DFT results

Task: estimate the DFT-PBEsol result for TiCo5Pt4 [P4/mmm].
Answer: density of states within about 0.2 eV of the Fermi level 1.519 states/eV per atom, spin polarisation near the Fermi level -65.75 % and largest spin moment on one atom 1.811 μB

Task: estimate the DFT-PBEsol result for Ta3Mo5 [Imm2] (-1% biaxial strain in the (100) plane).
Answer: density of states within about 0.2 eV of the Fermi level 0.479 states/eV per atom, energy relative to the unstrained cell 5.374 meV/atom and mean in-plane stress, positive in tension -5.247 GPa

Task: estimate the DFT-r2SCAN result for NbW2Mo4 [C2/m].
Answer: density of states within about 0.2 eV of the Fermi level 0.452 states/eV per atom

Q: What does AM05+SOC give for MnHg3Se4 [P-43m]?
A: The density of states within about 0.2 eV of the Fermi level is 0.051 states/eV per atom, the largest spin moment on one atom is 4.129 μB and the largest orbital moment on one atom, in size is 0.014 μB.

Q: What does DFT-r2SCAN give for Zr2Ta2Ge3 [C2/m]?
A: The density of states within about 0.2 eV of the Fermi level is 0.393 states/eV per atom.

Q: What does r2SCAN-L give for YPt3Ge [P4mm]?
A: The density of states within about 0.2 eV of the Fermi level is 0.399 states/eV per atom.

Task: estimate the DFT-HSE06 result for SrNiCuSi [P6_3mc] (+1.6% uniaxial strain along [11-20]).
Answer: density of states within about 0.2 eV of the Fermi level 0.335 states/eV per atom

Task: estimate the optB88-vdW result for Sr3C [Cmme] (at 2 GPa).
Answer: density of states within about 0.2 eV of the Fermi level 1.001 states/eV per atom

Q: What does DFT-HSE06 give for CsCl-type RhIn (+0.5% uniaxial strain along [111])?
A: The density of states within about 0.2 eV of the Fermi level is 0.343 states/eV per atom and the mean Fermi velocity is 7.734 10⁵ m/s.

Task: estimate the BEEF-vdW result for Co2IrNi3Ga2 [P-4m2].
Answer: density of states within about 0.2 eV of the Fermi level 0.781 states/eV per atom, spin polarisation near the Fermi level -49.52 % and largest spin moment on one atom 1.536 μB

Task: estimate the DFT (LDA) result for Sr2Ti2Sb2OF2 [I4/mmm].
Answer: density of states within about 0.2 eV of the Fermi level 0.412 states/eV per atom

Task: estimate the HISS result for Fe5In [Cmmm] (remark: doubtful: the run may have ended in a false, metastable or unconverged electronic or spin state).
Answer: density of states within about 0.2 eV of the Fermi level 0.365 states/eV per atom, spin polarisation near the Fermi level -35.54 % and largest spin moment on one atom 3.237 μB